MnCoPtNi in Pmm2 was studied in DFT (PBEsol), where its volume equals 12.3 A^3/atom.
Within PBE+D3, B1 cadmium monoxide(001) (11.9 Å film) (remark: doubtful) is found to have an electronic DOS in a window of about ±0.2 eV centered on the Fermi energy of 0.062 states/eV per atom.
A neutral Si vacancy in ordered Ge₁.₅Si₁.₅N₄ in R3̄m (28-atom cell, from the pure elements) was studied in MACE-MPA-0 (machine-learned potential), where its formation energy E_f equals 8.73 eV.
Within DFT (PBE), CoNiAl₂ in Fm3̄m is found to have an electronic DOS in a window of about ±0.4 eV centered on the Fermi energy of 0.534 states/eV per atom, a spin polarisation in the vicinity of the Fermi level of -10.29 % and a maximum local spin moment of 0.617 μB.
Within DFT (PBE), the (010) surface of Na2LaLuS4 in C2/m (10.1 Å film) is found to have an E_vac − E_VBM of 4.71 eV.
GaAlNP(112̄0) in P3m1 (8.6 Å film) was studied in HSE06 hybrid DFT, where its calculated band-gap energy equals 2.08 eV.
N substituting for O (site 2 of 3) in SnSe2O6 in P21/c (8.33% N) was studied in HSE06@PBE, where its calculated E_LUMO − E_HOMO equals 2.564 eV, its net μ_spin per cell equals 1 μB and its maximum local spin moment equals 0.297 μB.
Ga substituting for Ge (site 1 of 3) in Ge3SiO8 in Pmmm (1 in 9) was studied in DFT (PBE) (remark: doubtful), where its net μ_spin per cell equals 0.184 μB and its maximum local spin moment equals 0.011 μB.
ordered Mg₀.₂Cd₀.₂Zn₀.₆O in R3m was studied in SevenNet-0 (machine-learned potential), where its elastic constant C44 equals 25.53 GPa.
Within DFT (PBE), PdCuSn₂(010) in Pnnm (3.5 Å film) (remark: doubtful) is found to have an electronic DOS in a window of about ±0.2 eV centered on the Fermi energy of 0.493 states/eV per atom.
W₂MoN₃ in P6̄m2 (under +2% of biaxial strain in the (0001) plane) was studied in DFT (PBE), where its electronic DOS in a window of about ±0.4 eV centered on the Fermi energy equals 0.544 states/eV per atom.
NiCu₆(100) in C2/m (12.6 Å film) was studied in DFT-LDA, where its calculated band-gap energy equals 0.00 eV.
Within HSE06@PBE, a sheet of GaS in R-3m (2 layers) is found to have an electron affinity of 3.48 eV.
ScAl₂B₅N₈ in Cm was studied in PET-OMat-S (machine-learned potential), where its Debye temperature derived from elastic moduli equals 960.8 K.
The (100) surface of SrAuSi3 in I4mm (4.4 Å film) was studied in DFT (PBEsol), where its specific surface energy equals 0.88 J/m².
Experiment gives Ga2O3 (β) an electron affinity of 4 eV (bulk). alpha-gallium sesquioxide(0001) (9.0 Å film) was studied in revPBE, where its electron affinity equals 3.75 eV.